DFT results

With LAK on r²SCAN+rVV10 geometries, we obtain for tungsten-doped 2H-MoSe2 (P63/mmc) at a doping level of 6.7×10²⁰ atoms/cm³ (4.17% Mo-site substitution) (bulk layered structure, periodically repeated neutral impurities, r2SCAN+rVV10 lattice of the pure host, spin-orbit coupling not included) (remark: not checked against measurements) an energy of the conduction-band valley at fractional position 0.25 along the K→H line relative to the conduction-band minimum, undoped host of 0.172 eV, a doping-induced change in the energy of the conduction valley at 0.25 of the way along K→H relative to the CBM of 0.004 eV, a depth of the K hole valley below the top of the valence band in the undoped host of 0.315 eV and a doping-induced change in the depth of the K valence valley below the VBM of -0.004 eV.